First-principles data

HSE06 hybrid DFT predicts that YSF (space group P63/mmc, hexagonal) has a calculated minimum direct band gap of 4.37 eV.